Computed values

monoclinic NbAs2(20-1) on a rhombohedral CaCN2(01-12) substrate, fit 2 was studied in r2SCAN+rVV10 (remark: this method failed a lab check: work of separation), where its interfacial work of separation equals 0.510 J/m^2. trigonal PtSe2(0001) deposited on tetragonal MgAs4(100) was studied in r2SCAN+rVV10 with HSE06 band edges (remark: this method failed a lab check: a barrier's change between two metals on one substrate), where its Schottky barrier to the conduction band equals 0.944 eV and its Schottky barrier to the valence band equals 0.459 eV.